DFT results

Within r2SCAN, Ir4As4Se3S in R3 is found to have a harmonic average of the effective mass of holes over crystal directions of 0.473 m_e. NaSrCO3F in P-6m2 was studied in MS2 (remark: doubtful), where its harmonic average of the effective mass of holes over crystal directions equals 1.921 m_e.